Calculated properties

Calculations on a Ga atom (bonded to 4 O at 1.86 to 2.02 Å and 1 F at 1.97 Å; bonded to the added F; 2.4 Å into the amorphous InGaZnO4 from the interface) at an O vacancy with added H and F (charge +2; 2.9 Å into the amorphous InGaZnO4 from the interface) in a stack of amorphous SiO2/amorphous InGaZnO4 heterostructure with HSE06 ΔSCF (remark: atoms' shifts narrowly missed their lab check; one small model of the interface; includes a wider rearrangement of the stack) yield a XPS binding-energy shift of Ga 2p from the same atom's defect-free value of 0.93 eV.
Calculations on a Ga atom (bonded to 3 N at 1.93 to 1.94 Å; 2.0 Å from the defect's centre; 1.0 Å into the GaN from the interface at the Ga face (0001) of GaN) at an N vacancy (charge +1; 1.6 Å into the GaN from the interface at the Ga face (0001) of GaN) in a stack of fully strained Al0.25Ga0.75N on (0001) GaN with PBEsol ΔSCF on HSE06 geometries (remark: atoms' shifts narrowly missed their lab check; one small model of the interface; the alloy is an ordered stand-in) yield a XPS binding-energy shift of Ga 2p from the same atom's defect-free value of 0.50 eV, a Ga 2p chemical shift due to initial-state effects, relative to the same atom in the defect-free system of 0.91 eV and a final-state contribution to the Ga 2p core-level shift relative to the same atom without the defect of -0.41 eV.
With HSE06 ΔSCF, we obtain for a Ga atom (bonded to 4 O at 1.85 to 1.97 Å; 3.0 Å from the defect's centre; 0.1 Å into the amorphous Al2O3 from the interface) at an O vacancy (charge +2; 1.9 Å into the amorphous Al2O3 from the interface) in a stack of amorphous Al2O3/amorphous InGa3Zn2O8 heterostructure (remark: atoms' shifts narrowly missed their lab check; one small model of the interface) a XPS binding-energy shift of Ga 2p from the same atom's defect-free value of 0.90 eV.
Calculations on a Ga atom (with a share of the trapped electrons; neighbours O at 1.85, 1.90 and 1.93 Å; nearest metal Ga at 2.47 Å; 3.62 Å from the defect) at interstitial H (charge -1; as a hydroxyl; nearest metals Ga at 2.4 Å, Ga at 2.4 Å, Ga at 2.6 Å, Ga at 2.6 Å and Ga at 2.6 Å) in Ga2O3 in the amorphous state with HSE06 ΔSCF on r2SCAN geometries (remark: not checked against measurements; a learned potential made the glass; metals trap two of the electrons; includes a lasting rearrangement of the glass; without the cell's charged background, about 0.2 eV higher per unit of positive charge) yield a Ga 2p BE shift vs. mean Ga BE of the defect-free film of -0.87 eV.
With r2SCAN ΔSCF, we obtain for Al-site Ga complexed with Al-site Ti in wurtzite AlN (charge +1, atom: Ga with 4 N at 1.93 to 1.99 Å, part of the defect) (remark: such values missed their lab check, which had only other elements) a Ga 2p core-level binding energy shift relative to substitutional Ga on the Al site in charge state 0 of 0.58 eV, an initial-state contribution to the Ga 2p core-level shift relative to substitutional Ga on the Al site in charge state 0 of 0.61 eV and a final-state contribution to the Ga 2p core-level shift relative to Ga on the Al site in charge state 0 of -0.03 eV.
Calculations on a Ga atom (with a share of the trapped electrons; neighbours O at 1.89, 1.91 and 1.95 Å; nearest metal In at 2.66 Å; 1.62 Å from the defect) at an O vacancy holding one H (charge -1; as H on metal; the missing O was bonded to 3 In and 1 Ga; nearest metals Ga at 1.6 Å, In at 1.8 Å, In at 2.3 Å, In at 2.7 Å and In at 3.4 Å) in amorphous InGaZnO_x (In/Ga/Zn molar ratio 3/1/1) with LAK ΔSCF on r2SCAN geometries (remark: not checked against measurements; a learned potential made the glass; metals trap two of the electrons, and in HSE06 such forms are almost never as stable as charge +1; without the cell's charged background, about 0.2 eV higher per unit of positive charge) yield a Ga 2p BE shift vs. mean Ga BE of the defect-free film of -0.28 eV.
With r2SCAN ΔSCF, we obtain for a Ga atom (neighbours O at 1.82, 1.82, 1.90 and 1.92 Å; nearest metal Ga at 2.65 Å; 3.52 Å from the defect) at an O vacancy (charge +2; the missing O was bonded to 2 Ga and 1 Zn; nearest metals Ga at 2.0 Å, Zn at 2.1 Å, Zn at 2.7 Å, Ga at 3.2 Å and Ga at 3.2 Å) in amorphous InGaZnO_x (In/Ga/Zn molar ratio 2/3/1) (remark: not checked against measurements; a learned potential made the glass; includes a lasting rearrangement of the glass; without the cell's charged background, about 0.2 eV higher per unit of positive charge) a Ga 2p BE shift vs. mean Ga BE of the defect-free film of 0.75 eV.
Calculations on a Ga atom (neighbours O at 1.79, 1.86, 1.87 and 1.89 Å; nearest metal Ga at 2.91 Å) in amorphous In-Ga-Zn oxide (In:Ga:Zn = 4:1:1) (defect-free, quenched sample 6) with HSE06 ΔSCF on r2SCAN geometries (remark: not checked against measurements; a learned potential made the glass) yield a Ga 2p BE shift vs. mean Ga BE of the defect-free film of 0.17 eV.
With HSE06 ΔSCF on r2SCAN geometries, we obtain for a Ga atom (neighbours O at 1.82, 1.83 and 1.86 Å; H at 1.63 Å; nearest metal Zn at 2.96 Å; 1.63 Å from the defect) at an O vacancy holding two H (charge 0; as two H on metals; the missing O was bonded to 1 In, 1 Ga and 1 Zn; nearest metals Ga at 1.7 Å, Zn at 2.1 Å, In at 2.2 Å, Zn at 3.4 Å and Ga at 3.5 Å) in amorphous InGaZnO_x (In/Ga/Zn molar ratio 2/1/2) (remark: not checked against measurements; a learned potential made the glass) a Ga 2p BE shift vs. mean Ga BE of the defect-free film of 0.44 eV.
Calculations on a Ga atom (with a share of the trapped electrons; neighbours O at 1.91, 1.91, 2.04 and 2.28 Å; nearest metal Ga at 2.46 Å; 4.2 Å from the defect) at interstitial H (charge -1; as a hydroxyl; nearest metals Zn at 2.4 Å, Ga at 2.4 Å, Ga at 2.4 Å, Zn at 2.5 Å and Ga at 2.6 Å) in amorphous Ga-Zn mixed oxide with a molar Ga-to-Zn ratio of 2:1 with LAK ΔSCF on r2SCAN geometries (remark: not checked against measurements; a learned potential made the glass; metals trap two of the electrons; includes a lasting rearrangement of the glass; without the cell's charged background, about 0.2 eV higher per unit of positive charge) yield a Ga 2p BE shift vs. mean Ga BE of the defect-free film of -0.54 eV.
Calculations on a Ga atom (neighbours O at 1.83, 1.86 and 1.91 Å; H at 1.53 Å; nearest metal In at 3.01 Å; 1.53 Å from the defect) at an O vacancy holding two H (charge 0; as two H on metals; the missing O was bonded to 2 In and 2 Ga; nearest metals In at 1.9 Å, Ga at 2.1 Å, In at 2.1 Å, Ga at 2.9 Å and Ga at 3.4 Å) in amorphous In-Ga mixed oxide with a molar In-to-Ga ratio of 2:1 with r2SCAN ΔSCF (remark: not checked against measurements; a learned potential made the glass; includes a lasting rearrangement of the glass) yield a Ga 2p BE shift vs. mean Ga BE of the defect-free film of -0.38 eV.
With HSE06 ΔSCF, we obtain for a Ga atom (bonded to 3 O at 1.76 to 2.05 Å and 1 N at 1.96 Å; 1.8 Å from the defect's centre; 1.4 Å into the amorphous SiO2 from the interface at the N face (000-1) of GaN) at an O vacancy (charge +2; 1.7 Å into the amorphous SiO2 from the interface at the N face (000-1) of GaN) in a stack of SiO2/GaN structure with polar interfaces (remark: atoms' shifts narrowly missed their lab check; one small model of the interface; atoms move off their sites; includes this model's interface dipole) a Ga 2p XPS peak shift towards higher binding energy from the mean peak position inside defect-free GaN of 2.51 eV.
Calculations on the nearest metal to an H on metal at interstitial H (charge -1) in amorphous InGaZnO_x (In/Ga/Zn molar ratio 1/1/2) with r2SCAN ΔSCF (remark: not checked against measurements; a learned potential made the glass; without the cell's charged background, about 0.2 eV higher per unit of positive charge; some sites include a lasting rearrangement of the glass; most sites probably have a lower form) yield a Ga 2p XPS binding-energy shift from the element's average in the defect-free film (mean over 9 Ga-occupied sites) of -0.12 eV, a minimum Ga 2p core-level shift (CLS) across 9 Ga sites, referenced to the mean Ga binding energy in the defect-free film of -0.34 eV, a shift in Ga 2p core-electron binding energy (ΔCEBE) from the Ga average of the film without defects, maximum of 9 gallium sites of 0.22 eV, a Ga 2p core-level shift (CLS) from the mean Ga 2p binding energy of the defect-free film, averaged over the 4 sites with 3 O and 1 H nearest neighbours of -0.13 eV, a Ga 2p core-level shift (CLS) from the mean Ga 2p binding energy of the defect-free film, averaged over the 4 sites with 4 O and 1 H nearest neighbours of -0.11 eV and a Zn 2p XPS binding-energy shift from the element's average in the defect-free film (mean over 22 Zn-occupied sites) of -0.05 eV.